Simulation summary

4H-SiC [P6_3mc, No. 186], nearest-neighbor N_i–S_C pair, 4H polytype, charge +1, on the C site with 4 Si at 1.88 to 1.90 Å by DFT-r2SCAN (remark: such values missed their lab check; the frozen core may make Si's shifts 10 to 20% too large) -> initial-state ΔBE(Si 2p) vs. defect-free crystal (single atom at r = 1.6 Å from defect center) 0.94 eV, initial-state ΔBE(Si 2p) vs. defect-free crystal (single atom at r = 1.8 Å from defect center) 0.70 eV, initial-state ΔBE(Si 2p) vs. defect-free crystal (single atom at r = 2.7 Å from defect center) -0.33 eV, initial-state ΔBE(Si 2p) vs. defect-free crystal (single atom at r = 2.8 Å from defect center) 0.10 eV, initial-state ΔBE(Si 2p) vs. defect-free crystal (single atom at r = 2.9 Å from defect center) 1.04 eV, initial-state ΔBE(Si 2p) vs. defect-free crystal (single atom at r = 3.2 Å from defect center) 0.94 eV